DFT results

At the HSE06 at r²SCAN's lattice level, the C_{i}–H_{i} complex in diamond cubic Si (charge 0, C1 symmetry, local vibrational mode: the 2nd highest of 7, a bend or wag of H across its bond to C) shows a harmonic vibrational frequency (64-site supercell, single k-point) of 1099 cm⁻¹.
At the ωB97X-D3(BJ) level, gaseous InMe(SMe) (name: (methanethiolato)(methyl)indium) shows a zero-point vibrational energy of 2.018 eV.
According to transition-state theory on RPBE//r²SCAN+rVV10, the reaction Cl* + H* → HCl(g) (recombinative desorption) at two bonded surface atoms (Ge-Cl and Ge-H) on H-terminated Ge(110) except at the reaction site (1.36 nm² cell) (remark: r2SCAN+rVV10 missed its lab check on barriers; the products lie above the transition state) has a decadic logarithm of the kinetic constant for passing over the barrier, k in s⁻¹, at 300 °C of -1.5, a decadic logarithm of the kinetic constant for passing over the barrier, k in s⁻¹, at 400 °C of 0.7 and a decadic logarithm of the kinetic constant for passing over the barrier, k in s⁻¹, at 500 °C of 2.4.
At the DFT-r2SCAN level, InGaZnO4 (R3m) with Lu on 11.1% of the In sites (1.4×10²¹ cm⁻³) (crystal with Ga and Zn in separate layers, periodic array of neutral dopants, at the undoped r2SCAN lattice, no spin-orbit coupling) (remark: the same calculation in HSE06 missed its lab check) shows a calculated E_g(doped) − E_g(undoped), taken between host-like band edges of 0.128 eV.
According to ωB97M-V//r²SCAN+rVV10, SiMe3Cl adsorbed on amorphous Al2O3 with 7.2 OH per nm² (coverage 0.90 per nm², reacted: split into SiC3H9 (on O) and Cl (unbound), 1 Si-Cl bond opened) (remark: not checked against measurements; one small patch, and a learned potential made the glass; the surface is metastable, as it has a lower form; other products may be lower) has an E_ads for reactive adsorption from the gas phase (negative if exothermic) of -1.64 eV.
At the DFT-HSE06 level, Pd4La3 (R-3) (r2SCAN structure) shows a Sharvin conductance per unit area through the (0001) plane of 0.377 ×10¹⁵ S/m², a Sharvin conductance per unit area through the (10-10) plane of 0.247 ×10¹⁵ S/m², a Sharvin conductance per unit area through the (11-20) plane of 0.248 ×10¹⁵ S/m² and a Sharvin conductance per unit area through the (10-11) plane of 0.354 ×10¹⁵ S/m².
According to DFT-r2SCAN, an O vacancy near the interface of Al2O3 on 4H-SiC(0001) (5.4 Å into the amorphous Al2O3 from interface 1, the Si face, (0001), of 4H-SiC against Al2O3, at a site bonded to 3 Al, Fermi level at the VBM of 4H-SiC, against O2 molecules) (remark: one site in one model; not checked against measurements) has a formation energy (q = +1) of 7.50 eV and a formation energy (q = 0) of 6.97 eV.
At the CCSD(T)//ωB97X-D3(BJ) level, the gas-phase dissociative ionization e⁻ + MoMeF5 → MoMeF4 + F⁺ + 2 e⁻ (remark: not checked against measurements; some of this molecule's thresholds have a large triples correction) shows a thermodynamic energy threshold E_thr at 0 K of 20.53 eV.
At the r²SCAN with semicore states level, a Zn atom (bonded to 6 O at 1.87 to 2.37 Å) in a-InGaZnO4 at a low density of 5.53 g/cm³ (defect-free, quenched sample 5) (remark: such values missed their lab check; a learned potential made the glass) shows a ⁶⁷Zn quadrupole coupling constant (C_Q) of -37.6 MHz.
At the ωB97M-V/C-PCM//B3LYP-D4 level, the aqueous Ge–O bond-breaking reaction between H2O and Ge(OH)3-OSi(OH)3 (a molecular model of the oxide of SiGe) (3 further explicit waters, in pure water, associative path) (remark: this method missed its lab check; the change with temperature is unreliable) shows a per-bond log10 TST rate (rate in s⁻¹) in water alone at T = 80 °C of 2.7 and a per-bond log10 TST rate (rate in s⁻¹) in water alone at T = 160 °C of 2.5.
According to r²SCAN-D4//ωB97X-D3(BJ), the reactant complex of the gas-phase ligand exchange Si(CH3)3(N(CH3)2) + Zn(C2H5)2 → Si(CH2CH3)(CH3)2(N(CH3)2) + Zn(C2H5)(CH3) (singlet) (remark: not checked against measurements) has a ΔH_298 with respect to the isolated reactants of -39.3 kJ mol⁻¹.
At the ωB97X-D3(BJ) level, gaseous CHF2CH2⁺ (singlet, rearranged, cation of: 2,2-difluoroethyl radical) shows a zero-point vibrational energy of 1.322 eV, a lowest harmonic vibrational frequency of 90 cm⁻¹ and a max. harmonic vib. freq. of 3201 cm⁻¹.
According to binary-encounter-Bethe (BEB) theory on Hartree-Fock orbitals with an ωB97M-V threshold, gaseous AlMe(NHtBu) (name: (tert-butylamido)(methyl)aluminium) (remark: not checked against measurements) has an electron-impact ionization rate constant (Maxwellian EEDF, T_e = 2 eV) of 1e-15 m³/s, an electron-impact ionization rate constant (Maxwellian EEDF, T_e = 3 eV) of 5.6e-15 m³/s, an electron-impact ionization rate constant (Maxwellian EEDF, T_e = 5 eV) of 2.9e-14 m³/s and an electron-impact ionization rate constant (Maxwellian EEDF, T_e = 10 eV) of 1.4e-13 m³/s.
At the r²SCAN + Landauer transport level, the fcc Cu(111) / D513 Pd2Al3(11-20) junction (listed from the bottom up, matched at 20:3 surface cells, strained by up to 1.1%, each crystal's close-packed rows turned from the last one's by 13°) (remark: this method missed its lab check on sharp joins of pure metals; an idealized interface) shows a RA product of 0.686 fΩ m², a mean reflection coefficient for electrons arriving from the bottom Cu layer of 56.1 %, a mean interface reflection probability for electrons from the upper Pd2Al3 of 10.8 % and a Landauer conductance per unit area of 0.4871 ×10¹⁵ S/m².
According to DD-r²SCAN, Mn_{Ga} in wurtzite GaN (in its lowest form at each charge) (remark: not checked against measurements) has a trace of the relaxation volume tensor for q = -1, E_F at the VBM of 4.6 Å3, a ΔV_rel (q = -1, E_F = E_C) of -1.5 Å3, a biaxial strain coefficient of the formation energy ((001) plane, tensile strain positive) in charge state -1, Fermi energy at the valence-band maximum of -66 meV/% and a dE_f/dε (uniaxial stress ∥ [100], tensile ε > 0, q = -1, E_F = E_VBM) of -22 meV/%.
At the rev-vdW-DF2 level, F adsorbed on free-standing single-layer h-BN shows a preferred charge state when the Fermi level lies at the middle of the band gap of -1 e.
At the ωB97M(2) with measured sublimation enthalpies and rev-vdW-DF2's formation energy of the solid level, the reaction ScCp3(g) + 6 Al(CH3)3(g) → Al3Sc(s) + 3 AlCp(g) + 18 CH3(g) (remark: the same calculation in ωB97M-V missed its lab check) shows a reaction enthalpy at 298 K of 35.07 eV.
According to rev-vdW-DF2, substitutional Si on one Al site 1.1 Å below the Al-terminated Al3Ta(110) surface has a signed vertical distance of Si above the clean slab's top atoms of -1.05 Å, a distance of Si from the ideal lattice position of 0.00 Å, a nearest-neighbor Si–Ta distance of 2.66 Å, a nearest-neighbor Si–Al distance of 2.74 Å, a net charge on silicon (Bader partitioning) of -1.10 e and a maximum host-atom displacement of 0.07 Å.
At the ωB97M-V//ωB97X-D3(BJ) level, the gas-phase dissociation AsOF2⁻ → AsOF + F⁻ (remark: not checked against measurements) shows a ΔE of dissociation at 0 K of 3.18 eV.
According to r²SCAN-D4//ωB97X-D3(BJ), the gas-phase ion-pair formation e⁻ + TeOCl → TeO⁺ + Cl⁻ + e⁻ (remark: not checked against measurements) has a thermodynamic energy threshold E_thr at 0 K of 8.51 eV.
According to DFT-r2SCAN, H at the Σ13 (510)[001] symmetric tilt grain boundary in bcc Mo (1.32 solute atoms per nm²) (remark: this method missed its lab check) has an E_seg at the most stable site (reference: most stable site in bulk Mo, negative = bound) of -1.00 eV.
According to DFT-HSE06, Si_Ga with added H near the a-Al2O3/a-InGa3Zn2O8 interface (2.0 Å into the amorphous InGa3Zn2O8 from interface 1) (remark: one site in one model; the passivant doesn't stay bonded at the defect; its depth differs with its charge) has a net magnetic moment (spin only) in charge state +2 of 0.00 Bohr magnetons.
According to LAK on r²SCAN geometries, an In atom (bonded to 6 O; to 5 O without the defect; 2.70 Å from the defect) at interstitial H (charge +1; as a hydroxyl; nearest metals Zn at 2.5 Å, Zn at 2.5 Å, Zn at 2.5 Å, In at 2.6 Å and In at 2.7 Å) in amorphous oxide with a metal composition of In:Ga:Zn = 2:1:2 (remark: such values missed their lab check, which had only other elements; a learned potential made the glass; the structure isn't a minimum in HSE06) has a ¹¹⁵In quadrupole coupling C_Q (eQV_zz/h) of 200 MHz.
According to PBEsol (partly with r²SCAN force constants) + T-matrix and Boltzmann transport, Ga_{Si} in β-Si3N4 (charge -1, no free-carrier scattering, 1e20 defects/cm³) (remark: the same calculation in r2SCAN missed its lab check on dopants that give free carriers; the defect's scattering is probably a little low; this method makes the pure crystal's conductivity far too high) has a lattice thermal conductivity perpendicular to the c axis at 300 K of 61.4 W/mK and a κ_ph(300 K) along c of 112 W/mK.